DFT results

According to PBEsol on r²SCAN+rVV10 geometries, an isolated slab with 6 metal-atom layers built from bulk ferroelectric Pca21 HfO₂ in the (111) orientation (polar axis c, with 1 × (OH⁻ added on the positive face and H⁺ added on the negative face), doped with 1 Ti for Hf per 45 Å² cell, dopants in the outermost cation layer at the polarization's positive face) (remark: the same calculation in r2SCAN+rVV10 missed its lab check) has a segregation energy from the film's middle (negative if favorable) of -0.354 eV per Ti.